Calculated properties

According to binary-encounter-Bethe (BEB) theory on G0W0 levels//ωB97X-D3(BJ), gaseous Ta(NMe2)3 (name: tris(dimethylamido)tantalum) (remark: not checked against measurements) has a total electron-impact ionization cross section at 50 eV of 33.1 Å², a total electron-impact ionization cross section at 70 eV of 34.1 Å², a total electron-impact ionization cross section at 100 eV of 32.6 Å², a total electron-impact ionization cross section at 200 eV of 25.4 Å², a total electron-impact ionization cross section at 500 eV of 14.7 Å² and a total electron-impact ionization cross section at 1000 eV of 8.84 Å². At the binary-encounter-Bethe (BEB) theory on G0W0 levels//ωB97X-D3(BJ) level, gaseous Rh(acac)3 (name: tris(acetylacetonato)rhodium) (remark: not checked against measurements) shows a total electron-impact ionization cross section at 50 eV of 52.4 Å², a total electron-impact ionization cross section at 70 eV of 56.0 Å², a total electron-impact ionization cross section at 100 eV of 55.3 Å², a total electron-impact ionization cross section at 200 eV of 44.9 Å², a total electron-impact ionization cross section at 500 eV of 26.9 Å² and a total electron-impact ionization cross section at 1000 eV of 16.4 Å². According to binary-encounter-Bethe (BEB) theory on G0W0 levels//ωB97X-D3(BJ), gaseous ZrF (name: zirconium monofluoride) (remark: not checked against measurements; a ground state's spin is unsure) has a total electron-impact ionization cross section at 50 eV of 7.50 Å², a total electron-impact ionization cross section at 70 eV of 7.44 Å², a total electron-impact ionization cross section at 100 eV of 7.00 Å², a total electron-impact ionization cross section at 200 eV of 5.45 Å², a total electron-impact ionization cross section at 500 eV of 3.22 Å² and a total electron-impact ionization cross section at 1000 eV of 1.96 Å². According to binary-encounter-Bethe (BEB) theory on G0W0 levels//ωB97X-D3(BJ), gaseous HfCl(NH2)2 (name: diamidochlorohafnium) (remark: not checked against measurements) has a total electron-impact ionization cross section at 50 eV of 14.0 Å², a total electron-impact ionization cross section at 70 eV of 14.5 Å², a total electron-impact ionization cross section at 100 eV of 13.9 Å², a total electron-impact ionization cross section at 200 eV of 10.8 Å², a total electron-impact ionization cross section at 500 eV of 6.29 Å² and a total electron-impact ionization cross section at 1000 eV of 3.79 Å². At the binary-encounter-Bethe (BEB) theory on G0W0 levels//ωB97X-D3(BJ) level, gaseous TiCl (name: titanium monochloride) (remark: not checked against measurements) shows a total electron-impact ionization cross section at 50 eV of 8.63 Å², a total electron-impact ionization cross section at 70 eV of 8.74 Å², a total electron-impact ionization cross section at 100 eV of 8.28 Å², a total electron-impact ionization cross section at 200 eV of 6.42 Å², a total electron-impact ionization cross section at 500 eV of 3.73 Å² and a total electron-impact ionization cross section at 1000 eV of 2.26 Å². At the binary-encounter-Bethe (BEB) theory on G0W0 levels//ωB97X-D3(BJ) level, gaseous BH(OiPr) (name: hydrido(isopropoxo)boron) (remark: not checked against measurements) shows a total electron-impact ionization cross section at 50 eV of 11.6 Å², a total electron-impact ionization cross section at 70 eV of 12.4 Å², a total electron-impact ionization cross section at 100 eV of 12.2 Å², a total electron-impact ionization cross section at 200 eV of 9.72 Å², a total electron-impact ionization cross section at 500 eV of 5.73 Å² and a total electron-impact ionization cross section at 1000 eV of 3.48 Å². At the binary-encounter-Bethe (BEB) theory on G0W0 levels//ωB97X-D3(BJ) level, gaseous Fe(CO)(NO) (name: carbonyl(nitrosyl)iron) (remark: not checked against measurements; spin-contaminated) shows a total electron-impact ionization cross section at 50 eV of 9.35 Å², a total electron-impact ionization cross section at 70 eV of 10.4 Å², a total electron-impact ionization cross section at 100 eV of 10.7 Å², a total electron-impact ionization cross section at 200 eV of 9.49 Å², a total electron-impact ionization cross section at 500 eV of 6.17 Å² and a total electron-impact ionization cross section at 1000 eV of 3.92 Å². At the binary-encounter-Bethe (BEB) theory on G0W0 levels//ωB97X-D3(BJ) level, gaseous VCpF (name: (cyclopentadienyl)fluorovanadium) (remark: not checked against measurements) shows a total electron-impact ionization cross section at 50 eV of 15.4 Å², a total electron-impact ionization cross section at 70 eV of 16.6 Å², a total electron-impact ionization cross section at 100 eV of 16.5 Å², a total electron-impact ionization cross section at 200 eV of 13.6 Å², a total electron-impact ionization cross section at 500 eV of 8.25 Å² and a total electron-impact ionization cross section at 1000 eV of 5.08 Å². At the binary-encounter-Bethe (BEB) theory on G0W0 levels//ωB97X-D3(BJ) level, gaseous ZrO(OH) (name: hydroxooxozirconium) (remark: not checked against measurements) shows a total electron-impact ionization cross section at 50 eV of 8.67 Å², a total electron-impact ionization cross section at 70 eV of 9.14 Å², a total electron-impact ionization cross section at 100 eV of 8.98 Å², a total electron-impact ionization cross section at 200 eV of 7.32 Å², a total electron-impact ionization cross section at 500 eV of 4.42 Å² and a total electron-impact ionization cross section at 1000 eV of 2.71 Å². According to binary-encounter-Bethe (BEB) theory on G0W0 levels//ωB97X-D3(BJ), gaseous Ag(CO) (name: carbonylsilver) (remark: not checked against measurements) has a total electron-impact ionization cross section at 50 eV of 8.60 Å², a total electron-impact ionization cross section at 70 eV of 9.13 Å², a total electron-impact ionization cross section at 100 eV of 9.08 Å², a total electron-impact ionization cross section at 200 eV of 7.63 Å², a total electron-impact ionization cross section at 500 eV of 4.76 Å² and a total electron-impact ionization cross section at 1000 eV of 2.96 Å². According to binary-encounter-Bethe (BEB) theory on G0W0 levels//ωB97X-D3(BJ), gaseous GaMe(tBu) (name: (tert-butyl)(methyl)gallium) (remark: not checked against measurements) has a total electron-impact ionization cross section at 50 eV of 18.2 Å², a total electron-impact ionization cross section at 70 eV of 19.0 Å², a total electron-impact ionization cross section at 100 eV of 18.3 Å², a total electron-impact ionization cross section at 200 eV of 14.5 Å², a total electron-impact ionization cross section at 500 eV of 8.62 Å² and a total electron-impact ionization cross section at 1000 eV of 5.31 Å². At the binary-encounter-Bethe (BEB) theory on G0W0 levels//ωB97X-D3(BJ) level, gaseous Mn(EtCp)(OH) (name: (ethylcyclopentadienyl)(hydroxo)manganese) (remark: not checked against measurements) shows a total electron-impact ionization cross section at 50 eV of 21.7 Å², a total electron-impact ionization cross section at 70 eV of 23.2 Å², a total electron-impact ionization cross section at 100 eV of 22.9 Å², a total electron-impact ionization cross section at 200 eV of 18.7 Å², a total electron-impact ionization cross section at 500 eV of 11.3 Å² and a total electron-impact ionization cross section at 1000 eV of 6.95 Å². At the binary-encounter-Bethe (BEB) theory on G0W0 levels//ωB97X-D3(BJ) level, gaseous WF(OH) (name: fluoro(hydroxo)tungsten) (remark: not checked against measurements; a ground state's spin is unsure) shows a total electron-impact ionization cross section at 50 eV of 8.71 Å², a total electron-impact ionization cross section at 70 eV of 9.16 Å², a total electron-impact ionization cross section at 100 eV of 9.00 Å², a total electron-impact ionization cross section at 200 eV of 7.37 Å², a total electron-impact ionization cross section at 500 eV of 4.49 Å² and a total electron-impact ionization cross section at 1000 eV of 2.77 Å². According to binary-encounter-Bethe (BEB) theory on G0W0 levels//ωB97X-D3(BJ), gaseous TaMe2 (name: dimethyltantalum) (remark: not checked against measurements) has a total electron-impact ionization cross section at 50 eV of 13.9 Å², a total electron-impact ionization cross section at 70 eV of 13.9 Å², a total electron-impact ionization cross section at 100 eV of 13.0 Å², a total electron-impact ionization cross section at 200 eV of 9.87 Å², a total electron-impact ionization cross section at 500 eV of 5.61 Å² and a total electron-impact ionization cross section at 1000 eV of 3.36 Å². According to binary-encounter-Bethe (BEB) theory on G0W0 levels//ωB97X-D3(BJ), gaseous MoCp2Me (name: bis(cyclopentadienyl)(methyl)molybdenum) (remark: not checked against measurements) has a total electron-impact ionization cross section at 50 eV of 34.6 Å², a total electron-impact ionization cross section at 70 eV of 35.8 Å², a total electron-impact ionization cross section at 100 eV of 34.3 Å², a total electron-impact ionization cross section at 200 eV of 26.7 Å², a total electron-impact ionization cross section at 500 eV of 15.4 Å² and a total electron-impact ionization cross section at 1000 eV of 9.30 Å². At the binary-encounter-Bethe (BEB) theory on G0W0 levels//ωB97X-D3(BJ) level, gaseous InMe(NH2) (name: amido(methyl)indium) (remark: not checked against measurements) shows a total electron-impact ionization cross section at 50 eV of 10.6 Å², a total electron-impact ionization cross section at 70 eV of 11.1 Å², a total electron-impact ionization cross section at 100 eV of 10.8 Å², a total electron-impact ionization cross section at 200 eV of 8.72 Å², a total electron-impact ionization cross section at 500 eV of 5.26 Å² and a total electron-impact ionization cross section at 1000 eV of 3.24 Å².